First-principles data

## ordered Ba0.5Ca0.5Sn (Cmcm, no. 63)
r2SCAN results
volume: 34.3 Å³ per atom

## Ca2BeN2 (C2/m)
r2SCAN results
volume: 14.4 Å³ per atom

## CaFe2O4-type BaDy2O4
r2SCAN results
volume: 15.5 Å³ per atom

## ZrNb3C4 (Pm-3m, no. 221)
r2SCAN results
volume: 11.7 Å³ per atom

## ThGeTe (I4/mmm, no. 139)
r2SCAN+rVV10 results
volume: 27.1 Å³ per atom

## Na2ZrGe2O7 (P-1, no. 2)
r2SCAN results
volume: 13.4 Å³ per atom

## HgGa4As4S (R3m)
r2SCAN+rVV10 results
volume: 23.0 Å³ per atom

## Fe6Ni5Rh (Cmmm, no. 65)
r2SCAN results
volume: 11.5 Å³ per atom

## niobium germanium carbide MAX phase (P63/mmc, no. 194)
PBEsol results
volume: 14.1 Å³ per atom

## Ba4Zr3O10 (I4/mmm)
r2SCAN+rVV10 results
volume: 15.6 Å³ per atom

## LuAg2 (I4/mmm, no. 139)
PBEsol results
volume: 19.5 Å³ per atom

## Rh5HgGa4 (P4/mmm, no. 123)
r2SCAN results
volume: 14.2 Å³ per atom

## Hf2Si (I4/mcm)
r2SCAN results
volume: 18.5 Å³ per atom

## Cs2CdS2 (Ibam)
r2SCAN+rVV10 results
volume: 34.2 Å³ per atom

## SbB15Se16 (Cm, no. 8)
r2SCAN+D4 results
volume: 17.2 Å³ per atom

## Ce7Ti4O6Se12 (Cm, no. 8)
r2SCAN results
volume: 21.4 Å³ per atom